- rhombohedral Bi2Te3 in R-3m, Si on Te's site, on the 6c site with 3 Bi + 2 Te neighbours at a mean 3.36 Å: hybrid DFT (HSE06) distance between Si and its nearest neighbor Te in the +4 charge state 2.62 Å, off-center distance of the Si dopant, charge state +4 2.25 Å, distance between Si and its nearest neighbor Te in the 0 charge state 2.65 Å, off-center distance of the Si dopant, charge state 0 0.26 Å, distance between Si and its nearest neighbor Bi in the -2 charge state 2.80 Å, off-center distance of the Si dopant, charge state -2 0.20 Å